- Mn2CoPd2 (space group I4/mmm): r²SCAN density ρ 9.18 g/cm3, formation energy with respect to competing phases 165 meV atom⁻¹, crystal binding energy relative to isolated atoms 4.15 eV atom⁻¹, N(E_F) 0.46 per eV per atom
- LiFe3PdAl5 intermetallic (space group R3m, No. 160): GGA-PBEsol (remark: the magnetic order is undecided) net magnetic moment μ 0.21 μ_B/atom